Simulation summary

crystal  space group  case  method  remark  ¹⁷O HFC principal value A_ii (lowest in magnitude) [MHz]  intermediate-magnitude principal value of the ¹⁷O hyperfine tensor [MHz]  oxygen-17 hyperfine interaction tensor eigenvalue farthest from zero [MHz]  core-polarization contribution to the ¹⁷O isotropic hyperfine coupling constant [MHz]
α-Al2O3  R-3c  germanium-yttrium pair (Ge_Al–Y_Al), charge 0, spin 1/2, about C3 symmetry, nucleus: O with 3 Al at 1.84 to 1.96 Å and 1 Ge at 1.98 Å, 1.98 Å from the atom with the most spin, mean of 3 alike  HSE  this charge is never the stable one  -110  -110  -166  13.6